crystal; symmetry; theory; remark; result
ScPd2Pb; Fm-3m; r²SCAN; -; states at the Fermi level 0.44 per eV per atom
ScAu4In; Cmmm; r²SCAN; -; formation energy -0.54 eV/atom
Sr6ZnIn5; Cmmm; r²SCAN; -; "absorption of a small sphere in water (400 to 700 nm) 29 μm²/μm³; absorption of a small sphere in water (700 to 1350 nm) 7.1 μm²/μm³"
Ba-Ni-Rh compound Ba2NiRh; R3m; r2SCAN+rVV10; -; "unscreened plasma energy of free electrons 2.19 eV; least unscreened plasma energy over polarisations 1.52 eV; lowest plasmon 6.71 eV; sunlight absorbed by an opaque piece 52 %; daylight through a 10 nm film 33 %; width of hyperbolic range 0.00 eV"
Sc3RuGa2AlGe2; Amm2; r²SCAN; -; "elastic constant (C44) 67.3 GPa; elastic constant (C55) 88.1 GPa; elastic constant (C66) 90.1 GPa"
barium copper platinum oxide (Ba2Cu2PtO6); Cm; r2SCAN+U; -; "mean Bader basin volume (Ba) 22.7 Å³; mean Bader basin volume (Cu) 12.0 Å³; mean Bader basin volume (Pt) 12.6 Å³; mean Bader basin volume (O) 12.8 Å³"
K2(H6TeO6)(SeO4); C2/c; r²SCAN; -; "energy above hull 0.0 meV/atom; cohesive energy 3.67 eV/atom; density 3.05 g/cm³; formation energy with spin-orbit coupling -1.222 eV/atom"
rubidium potassium copper fluoride (RbKCuF6); P312; r²SCAN; -; "electron density of states mass 16 m_e; effective density of conduction states at 300 K 1.6e+21 per cm³; distance to the conduction bottom of the other spin 0.55 eV; hole mass 24 m_e; hole density of states mass 16 m_e; effective density of valence states at 300 K 1.5e+21 per cm³"
Co3OF5; Cm; r2SCAN+U; -; magnetic moment 0.11 μB/atom
strontium silver silicide (SrAg2Si2); I4/mmm; r²SCAN; -; "plasma frequency 5.39 eV; rms Fermi velocity 9.05 ×10⁵ m/s; resistivity times mean free path 15.5 ×10⁻¹⁶ Ω m²; lowest plasma frequency 5.04 eV; highest plasma frequency 6.03 eV; resistivity times mean free path along best axis 12.6 ×10⁻¹⁶ Ω m²"
Y6CTe2; P21/c; r2SCAN+rVV10; -; "mean Bader basin volume (Y) 23.3 Å³; mean Bader basin volume (C) 20.7 Å³; mean Bader basin volume (Te) 39.2 Å³"
Pd-Zn-Al compound Pd12ZnAl3; P4/mmm; r²SCAN; -; "interband ε2 (0.5 eV) 53; interband ε2 (0.75 eV) 33; interband ε2 (1 eV) 28; interband ε2 (1.25 eV) 23; interband ε2 (1.5 eV) 21; interband ε2 (2 eV) 31"
BiAuBr6; P-1; HSE; -; "calculated least direct gap 2.19 eV; calculated band gap with spin-orbit coupling 2.02 eV; calculated least direct gap with spin-orbit coupling 2.12 eV"
RuSbP; Pmn21; r²SCAN; -; "hole mass (along c) 0.57 m_e; hole mass (along a) 1.3 m_e; hole mass (along b) 1.3 m_e"
Ni-Au compound Ni8Au; I4/mmm; r²SCAN; -; "mean Bader basin volume (Ni) 10.7 Å³; mean Bader basin volume (Au) 16.7 Å³"
cesium samarium uranium sulfide (Cs3SmU2S6); C2/m; r2SCAN+rVV10; -; formation energy -1.89 eV/atom
calcium cadmium fluoride (Ca4CdF10); R-3m; r²SCAN; -; volume 13.3 Å³/atom
Ca-Ag-In compound CaAg3In2; P63/mmc; r²SCAN; -; states at the Fermi level 0.43 per eV per atom
BaCeBS4; P21/m; r²SCAN; -; largest spin moment within a sphere 0.99 μB
lanthanum cobalt ruthenium arsenide (La2Co3RuAs4); P-4m2; r²SCAN; -; formation energy -0.76 eV/atom
rubidium plutonium bromide (RbPu2Br6); P-31m; HSE; -; calculated band gap 0.65 eV
cesium thallium magnesium chloride (Cs2TlMgCl5); Immm; r2SCAN+rVV10; -; "hole mass (along b) 0.89 m_e; hole mass (along a) 5.1 m_e; hole mass (along c) 16 m_e"
NaBiWMoO8; I-4; r2SCAN shifted to the HSE06 gap; -; "refractive index at long wavelengths 2.20; electronic permittivity 4.82; refractive index at 589 nm 2.27; birefringence at long wavelengths 0.099; birefringence at 589 nm 0.122; Abbe number 21"
Ni-Pt compound Ni7Pt5; C2/m; r²SCAN; -; "mean Bader charge (Ni) 0.32 e; mean Bader charge (Pt) -0.45 e"
Li2Sr2ZrS5; C2/m; r²SCAN; -; volume 21.6 Å³/atom
Hf4GeP7; Pm; r²SCAN; -; states at Fermi level with spin-orbit coupling 0.15 per eV per atom
C13H14FeO5; P-1; r2SCAN+rVV10; -; "hole mass (at 6° from a) 7.4 m_e; hole mass (at 12° from [1−11]) 21 m_e"
Pr-Co-Al compound PrCoAl4; Pmma; r²SCAN; -; "mean Bader basin volume (Pr) 21.6 Å³; mean Bader basin volume (Co) 30.4 Å³; mean Bader basin volume (Al) 13.6 Å³"
Rb3(B12H12)At; R-3m; r²SCAN; -; "nearest neighbours (B–H) 1.20 Å; nearest neighbours (Rb–H) 3.06 Å; nearest neighbours (H–At) 3.51 Å"
samarium osmium boride (SmOs4B4); P42/n; r²SCAN; 4f levels left out; calculated band gap 0.00 eV
C8H18N2O12Se2V2; P-1; r2SCAN+U+rVV10; -; "mean Bader basin volume (N) 8.7 Å³; mean Bader basin volume (H) 5.4 Å³; mean Bader basin volume (V) 7.3 Å³; mean Bader basin volume (C) 8.1 Å³; mean Bader basin volume (O) 15.4 Å³; mean Bader basin volume (Se) 17.0 Å³"
hexagonal Cs2NaFeF6; -; r2SCAN+U; -; "electrons per atom (filled shells, Cs 5p) 6.0; band centre from the valence band top (filled shells, Cs 5p) -5.06 eV; electrons per atom (filled shells, Fe 3d) 5.5; band centre from the valence band top (filled shells, Fe 3d) -4.98 eV; electrons per atom (filled shells, F 2p) 5.8; band centre from the valence band top (filled shells, F 2p) -1.84 eV"